Compound, Symmetry, Method, Remark, Mixing energy relative to Cs2IrClBr5 and Rb2IrClBr5 in the I4mm structure [meV per atom]
IrRbCsClBr5, #44, SCAN+rVV10, doubtful: it includes the strain energy of another functional's geometry, -2.895